Crystal, Case, Theory, Remark, Result
low-cristobalite SiO2 (101) facet terminated by single silanols at 4.9/nm², "surface O atom (bonded to H and Si, and to Zr of the adsorbate; level with the adsorbate-free surface's top heavy atom) beside the adsorbed product of the step O-Zr(NEtMe)3* + O3 → O-Zr(NEtMe)2(NMeCHMe-OOOH)* (earlier: Zr(NEtMe)4 binds at O-H and loses NEtMe as HNEtMe), adsorbed at a surface density of 0.61 × 10¹⁴ per cm²", r2SCAN ΔSCF on r2SCAN+rVV10 geometries, "its lab check passed, but had no case like this; the product may have lower forms", "O 1s core ionization energy (relative to the vacuum level of the surface with no adsorbate, calibrated using one experimental peak) 538.84 eV; O 1s chemical shift referenced to the substrate's own O 1s line 0.87 eV; O 1s initial-state shift vs. the substrate line 0.72 eV; final-state relaxation term in BE(O 1s) − BE(substrate O 1s) 0.15 eV"
bare monoclinic HfO2(001), "O atom (bonded to H and O; donating an H bond to O) of intact adsorbed H2O2, coverage 0.95 per nm²", PBEsol ΔSCF on r2SCAN+rVV10 geometries, "its lab check passed, but had no case like this; the surface is metastable, as it has a lower form; at best metastable, as a reacted form is lower; a bond of the surface opens; less sure, as electrons probably drifted into a level that the hole pulls down", "O 1s core ionization energy (relative to the vacuum level of the surface with no adsorbate, calibrated using one experimental peak) 539.16 eV; O 1s chemical shift referenced to the substrate's own O 1s line 2.97 eV"